{"compound": "FeNi", "space_group": "R3̄m, rhombohedral", "system": "(101̄0) slab, 5.7 Å film", "method": "DFT-PBEsol", "specific surface energy [J/m2]": 2.66}